First-principles data

Cs2KRuC6N6 (space group Fm-3m) / AM05 / net magnetic moment μ: 0.06 μB per atom
Y2IrPd3 (space group R-3m) / DFT (LDA) (remark: doubtful: it includes the strain energy of another functional's geometry) / formation energy: -0.76 eV atom⁻¹
Cu2CdGeSe2Te2 (space group C2), -0.8% biaxial strain in the (010) plane / MACE-MPA-0 (machine-learned potential) / strain energy Es: 0.504 meV atom⁻¹ / ⟨σ∥⟩ (tension positive): -0.378 GPa
CsKO8BrCl (space group R3m) / evGW0@r²SCAN / computed direct band gap: 8.671 eV / median optical transition energy E_med: 17.30 eV
TiNi5As (space group P4/mmm) / PET-OMat-S (machine-learned potential) / bulk modulus B: 171 GPa
Y6In3O2 (space group I4/mmm) / MS-PBEl (remark: doubtful: it includes the strain energy of another functional's geometry) / formation energy: -1.37 eV atom⁻¹
HfNbPtS6 (space group P3m1), -4.5% biaxial strain in the (0001) plane, other dimensions held / r²SCAN+D3(BJ) / density of states within about 0.2 eV of the Fermi energy: 0.246 states/eV per atom / strain energy Es: 59.37 meV atom⁻¹ / ⟨σ∥⟩ (tension positive): -11.24 GPa
Ca2MgRh2 (space group Immm) / DFT-HSE06 / Debye temperature (elastic): 296.2 K